Calculations on ScIrSi3 in I4mm, tetragonal with DFT-r2SCAN yield an ε″ (interband, 0.5 eV) of 28, an ε″ (interband, 0.75 eV) of 36, an ε″ (interband, 1 eV) of 34, an ε″ (interband, 1.25 eV) of 27, an ε″ (interband, 1.5 eV) of 35 and an ε″ (interband, 2 eV) of 31.

With DFT-r2SCAN, we obtain for Zr2PdBe2 in P4/mbm, tetragonal an ε″ (interband, 3 eV) of 11 and an ε″ (interband, 5 eV) of 8.7.

With DFT-r2SCAN, we obtain for MnCo2ZnN in P4/mmm, tetragonal an ε″ (interband, 0.5 eV) of 27, an ε″ (interband, 0.75 eV) of 31, an ε″ (interband, 1 eV) of 24, an ε″ (interband, 1.25 eV) of 17, an ε″ (interband, 1.5 eV) of 15 and an ε″ (interband, 2 eV) of 15.

With DFT-r2SCAN, we obtain for Co3As in Cmcm, orthorhombic an ε″ (interband, 3 eV) of 12 and an ε″ (interband, 5 eV) of 7.0.

With DFT-r2SCAN, we obtain for YFeGe in I4/mmm, tetragonal an ε″ (interband, 0.5 eV) of 32, an ε″ (interband, 0.75 eV) of 33, an ε″ (interband, 1 eV) of 29, an ε″ (interband, 1.25 eV) of 23, an ε″ (interband, 1.5 eV) of 19 and an ε″ (interband, 2 eV) of 13.

With DFT-r2SCAN, we obtain for La8Ag2In in C2/m, monoclinic an ε″ (interband, 0.5 eV) of 91, an ε″ (interband, 0.75 eV) of 63, an ε″ (interband, 1 eV) of 45, an ε″ (interband, 1.25 eV) of 39, an ε″ (interband, 1.5 eV) of 32 and an ε″ (interband, 2 eV) of 21.

With DFT-r2SCAN, we obtain for NpBeP in P6_3/mmc, hexagonal an ε″ (interband, 3 eV) of 9.5 and an ε″ (interband, 5 eV) of 10.

With DFT-r2SCAN, we obtain for Cu2Ag3Au4 in C2/m, monoclinic an ε″ (interband, 0.5 eV) of 63, an ε″ (interband, 0.75 eV) of 26, an ε″ (interband, 1 eV) of 9.5, an ε″ (interband, 1.25 eV) of 4.7, an ε″ (interband, 1.5 eV) of 2.9 and an ε″ (interband, 2 eV) of 3.4.

Calculations on ScPt2B in P6_222, hexagonal with DFT-r2SCAN yield an ε″ (interband, 0.5 eV) of 31, an ε″ (interband, 0.75 eV) of 30, an ε″ (interband, 1 eV) of 39, an ε″ (interband, 1.25 eV) of 29, an ε″ (interband, 1.5 eV) of 20 and an ε″ (interband, 2 eV) of 22.

With DFT-r2SCAN, we obtain for MgPtCuIn in F-43m, cubic an ε″ (interband, 0.5 eV) of 36, an ε″ (interband, 0.75 eV) of 35, an ε″ (interband, 1 eV) of 12, an ε″ (interband, 1.25 eV) of 5.5, an ε″ (interband, 1.5 eV) of 4.2 and an ε″ (interband, 2 eV) of 4.9.

Calculations on Au3In2Ga2 in C2/m with DFT-r2SCAN yield an ε″ (interband, 3 eV) of 11 and an ε″ (interband, 5 eV) of 3.5.

Calculations on Ca3Cu2Sb3 in Cmcm with DFT-r2SCAN yield an ε″ (interband, 3 eV) of 15 and an ε″ (interband, 5 eV) of 7.2.

Calculations on LaRhPdAu in Pmmm with DFT-r2SCAN yield an ε″ (interband, 0.5 eV) of 3.1, an ε″ (interband, 0.75 eV) of 5.8, an ε″ (interband, 1 eV) of 9.2, an ε″ (interband, 1.25 eV) of 8.1, an ε″ (interband, 1.5 eV) of 11 and an ε″ (interband, 2 eV) of 23.

With DFT-r2SCAN, we obtain for La3Rh2In4 in P-6 an ε″ (interband, 3 eV) of 14 and an ε″ (interband, 5 eV) of 6.5.

Calculations on CoPtP in P4/nmm, tetragonal with DFT-r2SCAN yield an ε″ (interband, 0.5 eV) of 53, an ε″ (interband, 0.75 eV) of 31, an ε″ (interband, 1 eV) of 22, an ε″ (interband, 1.25 eV) of 29, an ε″ (interband, 1.5 eV) of 25 and an ε″ (interband, 2 eV) of 14.

With DFT-r2SCAN, we obtain for YCo2Ga in R-3m, rhombohedral an ε″ (interband, 0.5 eV) of 38, an ε″ (interband, 0.75 eV) of 24, an ε″ (interband, 1 eV) of 23, an ε″ (interband, 1.25 eV) of 22, an ε″ (interband, 1.5 eV) of 20 and an ε″ (interband, 2 eV) of 18.